{"compound": "NiTaGe", "space_group": "No. 62", "method": "PBEsol", "density of electronic states g(E) within roughly 0.4 eV on either side of the Fermi level [states/eV per atom]": 0.546}
{"compound": "AlW2C", "space_group": "No. 8", "method": "PBEsol", "density of electronic states g(E) within roughly 0.4 eV on either side of the Fermi level [states/eV per atom]": 0.618, "highest zone-center phonon frequency of the computed cell [cm-1]": 727.3}
{"compound": "MoPt3Zn2", "space_group": "P4/mmm", "method": "PBEsol", "density of electronic states g(E) within roughly 0.4 eV on either side of the Fermi level [states/eV per atom]": 0.440}
{"compound": "CuSc2O4", "space_group": "No. 130", "method": "PBEsol", "remark": "not the ground state", "density of electronic states g(E) within roughly 0.4 eV on either side of the Fermi level [states/eV per atom]": 0.138, "degree of spin polarisation around EF [%]": 13.69, "Hill shear modulus [GPa]": 72.98, "Young's modulus (Voigt–Reuss–Hill average) [GPa]": 190.4, "elastic stiffness coefficient c11 [GPa]": 235.1, "elastic stiffness coefficient c12 [GPa]": 142.7}
{"compound": "Ni2Co2AsP", "space_group": "No. 74", "method": "HSE06", "remark": "doubtful: the average over energy may be far from the value at the Fermi level itself, and can even change the other way", "density of electronic states g(E) within roughly 0.4 eV on either side of the Fermi level [states/eV per atom]": 0.200}
{"compound": "LuLaSeS", "space_group": "No. 8", "method": "r2SCAN", "density of electronic states g(E) within roughly 0.4 eV on either side of the Fermi level [states/eV per atom]": 0.423, "highest zone-center phonon frequency of the computed cell [cm-1]": 288.7}
{"compound": "AuAg2Pt3Ca3Sr3", "space_group": "No. 5", "system": "(100) plane strained biaxially by +2.4%", "method": "PBEsol", "density of electronic states g(E) within roughly 0.4 eV on either side of the Fermi level [states/eV per atom]": 0.412, "ΔE vs. the undeformed cell [meV per atom]": 8.741, "mean biaxial stress (tension positive) [GPa]": 2.179}
{"compound": "BaSrMg4Ag6", "space_group": "P6/mmm", "system": "+4.5% biaxial strain in the (10-10) plane", "method": "PBEsol", "density of electronic states g(E) within roughly 0.4 eV on either side of the Fermi level [states/eV per atom]": 0.486, "mean biaxial stress (tension positive) [GPa]": 3.740}
{"compound": "Ga2Pd", "space_group": "No. 140", "method": "mBEEF", "density of electronic states g(E) within roughly 0.4 eV on either side of the Fermi level [states/eV per atom]": 0.374}
{"compound": "Bi6Y3LuLa2", "space_group": "No. 12", "method": "SOGGA", "density of electronic states g(E) within roughly 0.4 eV on either side of the Fermi level [states/eV per atom]": 0.190}
{"compound": "TaSrO3", "space_group": "No. 74", "method": "GAM", "density of electronic states g(E) within roughly 0.4 eV on either side of the Fermi level [states/eV per atom]": 0.261}
{"compound": "Mo3W2", "space_group": "No. 69", "method": "HSE06", "density of electronic states g(E) within roughly 0.4 eV on either side of the Fermi level [states/eV per atom]": 0.407}
{"compound": "PbSi7C2Ge6", "space_group": "Imm2", "system": "-0.8% uniaxial strain along [001]", "method": "HSE06", "density of electronic states g(E) within roughly 0.4 eV on either side of the Fermi level [states/eV per atom]": 0.152}
{"compound": "Ag2CuPd3O6", "space_group": "No. 10", "method": "rMS-RPBEl", "density of electronic states g(E) within roughly 0.4 eV on either side of the Fermi level [states/eV per atom]": 0.419}
{"compound": "Sn2Se3", "space_group": "No. 12", "method": "r²SCAN+D3(BJ)", "density of electronic states g(E) within roughly 0.4 eV on either side of the Fermi level [states/eV per atom]": 0.389}
{"compound": "AgAuCuSbSe4", "space_group": "I-4", "method": "HSE06", "density of electronic states g(E) within roughly 0.4 eV on either side of the Fermi level [states/eV per atom]": 0.089, "mixing enthalpy with respect to I-42m Ag2CuSbSe4 and I-42m Au2CuSbSe4 [meV per atom]": -0.126}